Simulation summary

r²SCAN+D3(BJ) predicts that Ta2Sn3Te10 (P-3m1, No. 164) ((0001) plane strained biaxially by +3%) has a lattice strain Δd/d0 of the (0001) planes of -2.590 %.

DFT (r2SCAN) gives Fe4Sb4Se3S (P1, No. 1) (at 20 gigapascals) (remark: doubtful) a direction-averaged hole mass mh (harmonic mean) of 0.789 m₀.

DFT (LDA) gives Au2InSn (P4/mmm, No. 123) (in the Au2AgSn lattice) a N(E) within ~0.2 eV of EF of 0.395 states/eV per atom.

r²SCAN+D3(BJ) predicts that C4H12P10S8 (P-1, No. 2) (at 2 gigapascals) (remark: without LO-TO splitting) has an ω_max(Γ) of 2743 cm-1.